formula & symmetry & system & experimental value & theory & remark & result \\
\hline
ZnSb2Te & R3m & Se substituting for Te, 1 in 7 & - & DFT (LDA) & - & theoretical HOMO-LUMO gap 0.000 eV \\
TaWMo & Fmm2 & (100) surface, 6.4 Å film & - & DFT-r2SCAN & - & electron work function 3.97 eV \\
Zr$_{5}$In & Cmmm, #65 & (010) face, 13.6 Å slab & - & HISS & doubtful: it includes the strain energy of another functional's geometry & surface energy per unit area 1.90 J/m^2 \\
HfZrSbAs & P-3m1, #164 & - & - & DFT-HSE06 & doubtful: it includes the strain energy of another functional's geometry & enthalpy of formation -1.06 eV per atom \\
CrRh2 & I41/amd & - & - & DFT-PBEsol & - & c$_{13}$ 169.5 GPa; c$_{33}$ 388.3 GPa; c$_{44}$ 195.8 GPa; largest local spin magnetic moment μ$_{spin}$ 1.597 μ_B; ν$_{VRH}$ 0.239; longitudinal sound velocity v$_{l}$ (polycrystalline) 6.508 km s⁻¹ \\
Ca$_{8}$BiSb$_{5}$ & I-4, #82 & neutral Bi$_{Ca}$ (site 2 of 2), 28 atoms per supercell & - & DFT-r2SCAN & - & mean outward NN displacement Δr around the defect -0.019 Å; maximum change in position of a host atom 0.122 Å \\
Sc$_{3}$ZnGa$_{2}$ & P-3m1, #164 & - & - & DFT (LDA) & - & near-Fermi-level density of states (DOS, window half-width ≈ 0.4 eV) 0.603 states/eV per atom \\
BaMnN$_{3}$ & Cmcm, #63 & (100) face, 4.2 Å slab & - & DFT-r2SCAN & - & surface energy per unit area 0.92 J/m^2 \\
Sc$_{3}$Ru$_{2}$Ir & P-3m1, #164 & (10-10) face, 11.7 Å slab & - & DFT-HSE06 & - & electron work function 3.71 eV \\
TiPd2 & I4/mmm & Ga substituting for Pd, 1 in 18 & - & rMS-RPBEl & doubtful: it includes the strain energy of another functional's geometry & substitutional energy -0.85 eV \\
Ta4VS8 & Cm & - & - & PET-OMat-S (machine-learned potential) & - & highest phonon frequency at q = 0 for the cell used in the calculation 409.0 1/cm \\
SrPdRuGe$_{2}$ & I-4m2, #119 & - & - & DFT-HSE06 & - & near-Fermi-level density of states (DOS, window half-width ≈ 0.2 eV) 0.230 states/eV per atom \\
In$_{3}$AlGa$_{2}$As$_{3}$Sb$_{3}$ & P31m, #157 & - & - & DFT-HSE06 & - & hole effective mass m$_{h}$* harmonically averaged over directions 0.115 m0; formation energy referenced to the P3m1 phases of InGaAsSb and InAlAsSb 0.720 meV/atom \\
Li$_{2}$AgMnCl$_{6}$ & P1, #1 & neutral V$_{Li}$ (site 2 of 2), 30 atoms per supercell & - & DFT-HSE06 & - & theoretical largest spacing between adjacent energy levels near the Fermi level 1.430 eV; theoretical HOMO-LUMO gap 0.471 eV; net spin magnetisation per cell 11 μ_B; largest local spin magnetic moment μ$_{spin}$ 3.892 μ_B \\
Cu$_{2}$SiSe$_{3}$ & Imm2, #44 & Cl$_{Se}$ (next to 3 Cu and 1 Si), on 1 of 15 sublattice sites & - & DFT-HSE06 & - & near-Fermi-level density of states (DOS, window half-width ≈ 0.4 eV) 0.086 states/eV per atom \\
Ta$_{3}$Al & Cmcm, #63 & (010) face, 4.7 Å slab & bulk Ta3Al (phase not stated): band gap 0 eV (metallic, no gap) & DFT-HSE06 & - & theoretical energy band gap 0.00 eV \\
ordered WS$_{1.5}$Se$_{0.5}$ & Cm, #8 & nanosheet, 2-layer-thick film & - & r2SCAN+rVV10 & - & m$_{e}$* 0.41 m0 \\
NbNi8 & I4/mmm & (100) surface, 15.0 Å film & - & DFT-PBEsol & - & electron work function 4.87 eV \\
IrRh$_{2}$Zn & I-4m2, #119 & neutral Ir$_{Rh}$ (site 1 of 2), 32 atoms per supercell & - & DFT-HSE06 & doubtful: the average over energy may be far from the value at the Fermi level itself, and can even change the other way & near-Fermi-level density of states (DOS, window half-width ≈ 0.4 eV) 0.517 states/eV per atom \\
Ti$_{8}$C$_{3}$N$_{4}$ & C2/m, #12 & neutral V$_{N}$ (site 2 of 3), 30-atom supercell, referenced to the pure elements & - & optB88-vdW & doubtful: it includes the strain energy of another functional's geometry & formation enthalpy 5.50 eV \\
LiNiSO$_{4}$F & P-1, #2 & Pb$_{Li}$, on 1 of 4 sublattice sites & - & r2SCAN+rVV10 & doubtful & net spin magnetisation per cell 0.355 μ_B; largest local spin magnetic moment μ$_{spin}$ 1.640 μ_B \\
Au$_{4}$In$_{3}$Sb & Pmm2, #25 & Hg$_{Au}$ (next to 2 Au, 3 In and 4 Sb), Hg doping level: 6.25% & - & WC & - & near-Fermi-level density of states (DOS, window half-width ≈ 0.4 eV) 0.337 states/eV per atom \\
cuprite (Cu$_{2}$O) & - & - & band gap 2.1 eV (298 K) & vdW-DF & - & theoretical min. direct gap 0.629 eV \\
MnFe$_{3}$Co$_{2}$Ni$_{4}$ & Pmm2, #25 & - & - & SevenNet-0 (machine-learned potential) & - & G$_{Hill}$ 62.85 GPa; Young's modulus (Voigt–Reuss–Hill average) 166.3 GPa; highest phonon frequency at q = 0 for the cell used in the calculation 285.8 1/cm; formation energy referenced to the Pmmm phases of MnFe$_{5}$Ni$_{4}$ and MnCo$_{5}$Ni$_{4}$ 1.613 meV/atom; ν$_{VRH}$ 0.323; longitudinal sound velocity v$_{l}$ (polycrystalline) 5.230 km s⁻¹ \\
ordered Sn$_{0.2}$Ge$_{0.8}$ & I4$_{1}$/a, #88 & Ga$_{Sn}$, on 1 of 6 sublattice sites & - & DFT-PBEsol & - & near-Fermi-level density of states (DOS, window half-width ≈ 0.4 eV) 0.147 states/eV per atom \\
Mn$_{6}$Rh$_{5}$Pd & Cmmm, #65 & (010) face, 19.1 Å slab & - & DFT-HSE06 & - & electron work function 4.39 eV \\
Co$_{3}$PdNi & R3m, #160 & Fe$_{Co}$ (next to 9 Co and 3 Ni), Fe doping level: 4.76% & - & DFT-r2SCAN & doubtful: differences from other cells or methods may come from unequal k-meshes, smearings or other settings & net spin magnetisation per cell 47.85 μ_B \\
ScRh$_{2}$Si$_{2}$ & I4/mmm, #139 & Ni$_{Rh}$, on 1 of 10 sublattice sites & - & DFT-r2SCAN & - & near-Fermi-level density of states (DOS, window half-width ≈ 0.4 eV) 0.440 states/eV per atom \\
ordered HfS$_{1.4}$Se$_{0.6}$ & - & As$_{S}$ (site 6 of 7) in a sheet, on 1 of 14 sublattice sites & - & DFT-HSE06 & doubtful & electron work function 6.41 eV \\
PtNi$_{6}$Zn$_{2}$ & C2/m, #12 & (100) face, 7.6 Å slab & - & HISS & doubtful & electron work function 4.21 eV \\
AlBiSe & P21/m & - & - & HSE06+D3 & - & theoretical min. direct gap 1.269 eV \\
MoCr & Cmmm, #65 & (010) face, 12.8 Å slab & - & DFT-PBEsol & - & near-Fermi-level density of states (DOS, window half-width ≈ 0.2 eV) 0.826 states/eV per atom \\